{"compound": "vacant O site near the amorphous SiO2/monolayer MoS2 interface", "system": "8.0 Å into the amorphous SiO2 from interface 1, total charge 0, reaction: Si-Si + H2 → Si-H + H-Si", "method": "r2SCAN+rVV10", "remark": "one path at one site in one model; may include a change elsewhere in the stack; not checked against measurements", "formation energy of the initial state from the neutral site and gas-phase H2 [eV]": 0.13, "relative energy of the transition state (zero: separated neutral site and H2 gas molecule) [eV]": 2.24, "final-state energy relative to the isolated neutral site and gas-phase H2 [eV]": -0.79}
{"compound": "regular Si-O bond near the interface of SiO2 on Ge(001)", "system": "1.8 Å into the amorphous SiO2 from interface 1, total charge 0, reaction: Si-O + H2 → Si-H + H-O", "method": "r2SCAN meta-GGA", "remark": "one path at one site in one model; may include a change elsewhere in the stack; not checked against measurements", "formation energy of the initial state from the neutral site and gas-phase H2 [eV]": -0.05, "relative energy of the transition state (zero: separated neutral site and H2 gas molecule) [eV]": 2.37, "final-state energy relative to the isolated neutral site and gas-phase H2 [eV]": 1.17}
{"compound": "regular Hf–O bond near the a-HfO2/monolayer MoS2 interface", "system": "1.6 Å into the amorphous HfO2 from interface 1, total charge 0, reaction: Hf-O + H2 → Hf-H + H-O", "method": "HSE06+D3(BJ)", "remark": "one path at one site in one model; not checked against measurements", "formation energy of the initial state from the neutral site and gas-phase H2 [eV]": 0.50, "relative energy of the transition state (zero: separated neutral site and H2 gas molecule) [eV]": 1.04, "final-state energy relative to the isolated neutral site and gas-phase H2 [eV]": 0.79}